Computed values

DFT (PBEsol) run on Ga-substituted wurtzite Al0.67Sc0.33N (33.3% cation-site substitution), no applied stress, one quasirandom Sc16Al16Ga16N48 supercell, lowest-energy route found for polarity inversion of 48 f.u., path unconstrained (remark: not checked against measurements) finished: barrier height for polarization switching = 68.3 meV per formula unit